DFT results

monoclinic MgAgAlSe3 in Cm; PBEsol; directionally averaged hole effective mass (harmonic mean) 0.857 m0
trigonal SiGeC2 in P3m1; r²SCAN; directionally averaged hole effective mass (harmonic mean) 0.549 m0
triclinic C12H10Cl2HgN2O4 in P-1; r2SCAN+D3(BJ)-ATM (remark: doubtful); directionally averaged hole effective mass (harmonic mean) 1.968 m0
hexagonal SrNiO3 in P63/mmc, +2.4% biaxial strain in the (11-20) plane, other dimensions held; HSE06 (remark: doubtful); directionally averaged hole effective mass (harmonic mean) 3.403 m0
trigonal W2Mo2SeTe7 in P3m1, +1% uniaxial strain parallel to [1-100]; GLLB-SC; directionally averaged hole effective mass (harmonic mean) 1.493 m0
monoclinic C8H8Br4 in P21/c; r2SCAN+D3(BJ); directionally averaged hole effective mass (harmonic mean) 1.490 m0
trigonal AlSiO3 in P-31m, +2% uniaxial strain parallel to [1-100]; PBEsol; directionally averaged hole effective mass (harmonic mean) 0.813 m0; elastic strain energy 3.991 meV atom⁻¹; uniaxial stress σ (positive in tension) 5.848 GPa
rhombohedral NaScPb2O6 in R3; vdW-DF-C09 (remark: doubtful); directionally averaged hole effective mass (harmonic mean) 3.721 m0